Computed values

CSi3 (11-20) in No. 160 (6.8 Å slab) was studied in DFT (PBEsol), where its mean distance to the closest neighbouring atom equals 1.982 Å, its geometric slab thickness excluding atomic radii equals 6.449 Å and its separation of the closest pair of atoms equals 1.827 Å.
Within DFT (PBEsol), CuO in No. 131 is found to have a formation energy of -0.59 eV/atom. Experiment gives CuO (monoclinic, C2/c) a formation enthalpy of -157.3 kJ/mol.
Within PBE+D3(BJ), ScSbSTe2 in No. 8 is found to have an average layer-to-layer distance of 9.748 Å.
Within SevenNet-l3i5 (machine-learned potential), RuRhO4 in No. 14 is found to have a K_0 of 247 GPa.